{"compound": "ZrInCoS3", "space_group": "Cmcm", "method": "r²SCAN", "In quadrupolar coupling magnitude [MHz]": 34.6, "maximum indium nuclear quadrupole resonance (NQR) frequency [MHz]": 5.72, "electric field gradient V_zz at Zr [×10²¹ V/m²]": 1.74, "η_Q(Zr)": 0.35, "Zr quadrupolar coupling magnitude [MHz]": 7.42, "maximum zirconium nuclear quadrupole resonance (NQR) frequency [MHz]": 2.18}
{"compound": "CeAg2UO2Se2", "space_group": "P4mm", "method": "r²SCAN", "selenium 4p density of states at the Fermi energy per eV per selenium atom": 0.085}
{"compound": "RuSc3Y3Te2", "space_group": "P-62m", "method": "r²SCAN", "avg. Bader charge (Y) [e]": 1.34, "avg. Bader charge (Sc) [e]": 1.16, "avg. Bader charge (Ru) [e]": -3.82, "avg. Bader charge (Te) [e]": -1.83}
{"compound": "ScAg3Cl6", "space_group": "R-3", "method": "r2SCAN with spin–orbit coupling", "valence-band spin splitting [meV]": 0.00, "linear-in-k valence-band spin-splitting parameter [eV Å]": 0.00, "spin splitting Δ_CB [meV]": 0.00, "conduction-band spin-splitting coefficient α [eV Å]": 0.00}
{"compound": "AgBa2Sb", "space_group": "Amm2", "method": "r2SCAN+rVV10", "density of states at the Fermi level [per eV per atom]": 0.073}
{"compound": "AgGeTeO6", "space_group": "C2/c", "method": "r²SCAN", "avg. Bader charge (Ag) [e]": 1.16, "avg. Bader charge (Ge) [e]": 2.54, "avg. Bader charge (Te) [e]": 3.41, "avg. Bader charge (O) [e]": -1.18}
{"compound": "ZnIr5Fe4", "space_group": "P4/mmm", "method": "r²SCAN", "avg. Bader charge (Fe) [e]": 0.86, "avg. Bader charge (Ir) [e]": -0.80, "avg. Bader charge (Zn) [e]": 0.58}
{"compound": "Na2Si2Se5", "space_group": "Cmcm", "method": "r2SCAN+rVV10 shifted to the HSE06 gap", "RI (long-wavelength limit)": 2.25, "optical permittivity ε_opt": 5.05, "real part of the complex refractive index at 589 nm": 2.36, "birefringence in the long-wavelength limit": 0.041, "optical anisotropy Δn (589 nm)": 0.052, "Abbe number V_d": 15}